rev-vdW-DF2//r2SCAN+rVV10 gives the reaction O-H* + MoCl5 → O-MoCl4* + HCl at a full inhibitor layer of bis(dimethylamino)dimethylsilane (bound by SiMe2(NMe2)2 + H* → SiC4H12N* + C2H7N; 1.8 per nm²), less one molecule per cell, on a-Al2O3 (7.2 OH/nm²) (surface cell area 1.11 nm²) (remark: not checked against measurements; one patch of a glass that a learned potential made; the slab has a lower form) an apparent activation energy relative to the separated reactants of -1.01 eV, an activation barrier from the adsorbed state of 0.48 eV, a ΔE‡ shift of the TS level by the inhibitor (inhibited − uninhibited, best site on each) of 0.01 eV, a ΔE, separated reactants → adsorbed products of -1.83 eV and a reaction energy between isolated reactants and isolated products of -1.40 eV.

scalar-relativistic ωB97M-V predicts that the Al–K pair (neutral atoms, isolated) (lowest-energy electronic solution found, vs. two non-interacting atoms) (remark: not checked against measurements) has an interatomic potential at 1.5 Å of 12.59 eV, an interatomic potential at 1.6 Å of 9.116 eV, an interatomic potential at 1.8 Å of 4.992 eV, an interatomic potential at 2 Å of 2.756 eV, an interatomic potential at 2.2 Å of 1.425 eV and an interatomic potential at 2.4 Å of 0.629 eV.